First-principles data

Calculations on a 2D slab of Mo₂VSe₅Te (Cm) (1 layer) with DFT (LDA) (remark: doubtful) yield an electron work function of 5.5 eV.
With DFT (r2SCAN), we obtain for the (101̄0) face of TiNi₂ (P6₃/mmc) (4.1 Å film) an electron work function of 4.1 eV.
With DFT (PBEsol), we obtain for the (11-20) surface of CoCu3 (P-6m2) (3.7 Å film) an electron work function of 4.6 eV.
With DFT (PBEsol), we obtain for the (110) face of Ta₂Ni₅ (Ibam) (11.0 Å film) an electron work function of 4.5 eV.
With DFT (PBEsol), we obtain for the (001) surface of ZrTiPd (P4/nmm) (10.5 Å film) an electron work function of 4.2 eV.
With r2SCAN+rVV10, we obtain for the (10-11) surface of Ta5Nb2Co6 (R-3m) (4.2 Å film) an electron work function of 4.3 eV.
With MGGAC, we obtain for the (100) face of CaPtGeSi₂ (I4mm) (6.4 Å film) an electron work function of 4.3 eV.
With DFT (r2SCAN), we obtain for a (100)-oriented slab of BaMgAu₂Zn (about 9 Å thick, with Pd for the outermost Au) an electron work function of 3.2 eV.
With r2SCAN+rVV10, we obtain for the (001) face of Rh₂Ni (Pmmn) (15.5 Å film) an electron work function of 4.7 eV.
With vdW-DF-C09, we obtain for the (101̄1) face of Co₂CuSn₄ (R3̄m) (3.5 Å film) an electron work function of 4.2 eV.
With N12, we obtain for the (110) face of Ru₄FeGa₅ (P4/mmm) (8.4 Å film) an electron work function of 4.4 eV.
Calculations on the (010) face of Rb₂ZnGe (Cmcm) (11.8 Å film) with DFT (PBEsol) yield an electron work function of 2.5 eV.